Computed values

[DFT-PBEsol] hydroxylated (101) face of α-cristobalite SiO₂ with 4.9 OH nm⁻² present as single silanols, band of the C-C stretch of CH3 bonded to C (mixed with the rock of CH3 bonded to C; skeletal bend at C bonded to three C and N; the highest in wavenumber of 3 such; 4 modes per cell) at the reacting site after the step O-H* + Mo(NtBu)2(NMe2)2 → O-Mo(NtBu)2(NMe2)* + HNMe2, cell area 1.6 nm² (remark: such values missed their lab check in r2SCAN+rVV10; the product may have lower forms): intensity-weighted mean harmonic frequency = 1197 1/cm
[r2SCAN+rVV10] H-terminated Si(100)-(2×1) (one H per dimer atom), band of the bend of BH bonded to B and Si (the higher in wavenumber of 2 such; one mode per cell) at the reacting site after the step Si-H* + B2H6 → Si-B2H5* + H2, cell area 1.2 nm² (remark: the product may have lower forms): harmonic vibrational frequency = 1008 1/cm